Simulation summary

Ba1 Ge2 Se6 Zn1 (space group P1) by DFT-HSE06 → theoretical minimum direct band gap 2.68 eV
Al1 Br5 Ra2 Se1 (space group Cc) by DFT-HSE06 → theoretical minimum direct band gap 3.88 eV